Simulation summary

the contact between (111)-oriented fcc Ir and (110)-oriented CsCl-type IrAl (listed from the bottom up, matched at 15:8 surface cells, strained by up to 1.9%, close-packed rows parallel) was studied in r2SCAN meta-GGA (remark: this method missed its lab check; an idealized interface), where its Wa for IrAl over Ir equals 4.10 J/m².

the fcc-Cu(111)/P63/mmc-Al₃Ir(112̄0) interface (listed from the bottom up, matched at 21:2 surface cells, strained by up to 2.6%, close-packed rows parallel) was studied in RPBE (remark: the same calculation in r2SCAN missed its lab check; an idealized interface), where its Wa for Al₃Ir over Cu equals 1.98 J/m².

Within DFT (PBEsol), the bcc Mo(110) / CrB-type HfAl(001) junction (listed from the bottom up, matched at 12:5 surface cells, strained by up to 2.6%, close-packed rows parallel) (remark: the same calculation in r2SCAN missed its lab check; an idealized interface) is found to have a Wa for HfAl over Mo of 4.05 J/m².

the coincidence interface of RuAl(110) with Si-terminated 3C-SiC(111) (matched at 13:20 surface cells, rotated by 16.1°, SiC strained by 0.8% and -1.3%) was studied in r²SCAN+rVV10 (remark: the same calculation in r2SCAN missed its lab check; an idealized interface; its electronic or magnetic state is unsure), where its work of adhesion of the interface equals 4.27 J/m².

Within r2SCAN meta-GGA, the CsCl-type RuAl(110) / C54 TiSi2(001) junction (listed from the bottom up, matched at 8:5 surface cells, strained by up to 1.1%, each crystal's close-packed rows turned from the last one's by 24°, with a the shortest axis and c the longest) (remark: this method missed its lab check; an idealized interface; it has moments that may be an artifact) is found to have a work of adhesion between RuAl (bottom) and TiSi₂ (top) of 4.06 J/m².

the junction with 7 monolayers of bcc W(110) between two fcc Rh(111) electrodes (listed from the bottom up, matched at 6:5:6 surface cells, strained by up to 2.6%, each crystal's close-packed rows turned from the last one's by 19° then 19°, the two leads twinned) was studied in r2SCAN meta-GGA (remark: this method missed its lab check; an idealized interface; it has moments that may be an artifact), where its W/upper Rh interface work of adhesion equals 5.26 J/m².

Within r2SCAN meta-GGA, the N-terminated rock-salt TaN(111) / bcc Mo(110) junction (listed from the bottom up, matched at 5:6 surface cells, strained by up to 0.7%, each crystal's close-packed rows turned from the last one's by 19°) (remark: this method missed its lab check; an idealized interface) is found to have a work of adhesion (W_adh) between the lower TaN slab and the upper molybdenum slab of 2.52 J/m².

Within r2SCAN meta-GGA, the coincidence interface of Si-terminated NiSi2(111) with N-terminated TiN(111) (matched at 7:12 surface cells, rotated by 10.9°, TiN strained by -2.8% and -2.8%) (remark: this method missed its lab check; an idealized interface; a lower structure may exist; the parted face is only metastable) is found to have a work of adhesion of the interface of 2.26 J/m² and a W_sep, each face keeping its interfacial atoms of 2.69 J/m².

Within DFT (PBEsol), the W2N (fcc metal with ordered N in half of its octahedral holes)(001) / fcc Ir(111) junction (listed from the bottom up, matched at 5:15 surface cells, strained by up to 2.1%, each crystal's close-packed rows turned from the last one's by 4°) (remark: the same calculation in r2SCAN missed its lab check; an idealized interface; a lower structure may exist) is found to have a work of adhesion (W_adh) between the lower W₂N slab and the upper iridium slab of 4.53 J/m².

the hcp Ru(0001)/MnP-type NiSi(010) interface (listed from the bottom up, matched at 13:3 surface cells, strained by up to 2.8%, each crystal's close-packed rows turned from the last one's by 3°) was studied in RPBE (remark: the same calculation in r2SCAN missed its lab check; an idealized interface; a lower structure may exist), where its Wa for NiSi over Ru equals 3.56 J/m².

the Al-terminated θ-CuAl2(110) / 4 atomic planes of Mo2N (fcc metal with ordered N in half of its octahedral holes)(001) / Al-terminated θ-CuAl2(110) junction (listed from the bottom up, matched at 5:6:5 surface cells, strained by up to 3.2%, each crystal's close-packed rows turned from the last one's by 16° then 16°) was studied in RPBE (remark: the same calculation in r2SCAN missed its lab check; an idealized interface; a lower structure may exist), where its adhesive work between Mo₂N and the CuAl₂ above it equals 1.66 J/m².

the hcp Ru(0001) / Zr-terminated P6/mmm Zr4Al3(10-10) junction (listed from the bottom up, matched at 14:3 surface cells, strained by up to 2.3%, close-packed rows parallel) was studied in RPBE (remark: the same calculation in r2SCAN missed its lab check; an idealized interface; a lower structure may exist), where its Wa for Zr₄Al₃ over Ru equals 3.93 J/m².

the fcc Cu(111) / C49 ZrSi2(001) junction (listed from the bottom up, matched at 19:4 surface cells, strained by up to 2.4%, each crystal's close-packed rows turned from the last one's by 1°) was studied in DFT (PBEsol) (remark: the same calculation in r2SCAN missed its lab check; an idealized interface), where its Wa for ZrSi₂ over Cu equals 2.55 J/m².

the B20 CoSi(001) / 4 atomic planes of hcp Ru(0001) / B20 CoSi(001) junction (listed from the bottom up, matched at 5:15:5 surface cells, strained by up to 1.7%, each crystal's close-packed rows turned from the last one's by 3° then 3°) was studied in r2SCAN meta-GGA (remark: this method missed its lab check; an idealized interface), where its W_adh between Ru and the upper CoSi slab equals 3.61 J/m².

Within r2SCAN meta-GGA, the fcc Al(111) / 7 atomic planes of N-terminated rock-salt TaN(111) / fcc Al(111) junction (listed from the bottom up, matched at 16:13:16 surface cells, strained by up to 0.5%, each crystal's close-packed rows turned from the last one's by 14° then 14°, the two leads aligned) (remark: this method missed its lab check; an idealized interface) is found to have a W_adh (TaN/upper Al) of 1.45 J/m².

the coincidence interface of Ru(0001) with N-terminated TiN(111) (matched at 16:13 surface cells, rotated by 13.9°, TiN strained by 0.3% and 0.3%) was studied in RPBE (remark: the same calculation in r2SCAN missed its lab check; an idealized interface), where its work of adhesion of the interface equals 1.86 J/m².